At the r2SCAN+rVV10 level, RbCaZnI$_{5}$ [C2/c] shows a mean Bader effective charge Q$_{B}$ of Rb of 0.84 e, a mean Bader effective charge Q$_{B}$ of Ca of 1.52 e, a mean Bader effective charge Q$_{B}$ of Zn of 0.84 e and a mean Bader effective charge Q$_{B}$ of I of -0.64 e.